Q: What does hybrid DFT (HSE06) give for C on O's site next to La on Hf's site in HfZrO4 in Pc (polar orthorhombic phase, Hf and Zr in alternate (001) planes, charge 0, spin 1/2, on the O site with 2 Hf and 2 Zr at a mean 2.19 Å, about C1 symmetry) (remark: this charge is never the stable one)?
A: The net spin on all the C atoms is 0.59 electrons, the net spin on all the Hf atoms is 0.03 electrons, the net spin on all the La atoms is 0.02 electrons, the net spin on all the O atoms is 0.28 electrons and the net spin on all the Zr atoms is 0.09 electrons.

Task: estimate the DD-PBE0 on HSE06 geometries result for a C–Cl defect pair (CSi–ClC) in 4H-carborundum (4H crystal, complex on hexagonal (h) silicon and cubic (k) carbon sites, Q = +2, electron spin 1/2, roughly Cs geometry).
Answer: net spin on all the C atoms 0.69 electrons, net spin on all the Cl atoms 0.02 electrons and net spin on all the Si atoms 0.29 electrons

Q: What does r²SCAN on HSE06 geometries give for a S–H defect pair (S_{C}–H_{i}) in cubic diamond (carbon) (q = 0, S = 1/2, approximate Cs symmetry)?
A: The net spin on all the C atoms is 0.68 electrons, the net spin on all the H atoms is 0.01 electrons and the net spin on all the S atoms is 0.30 electrons.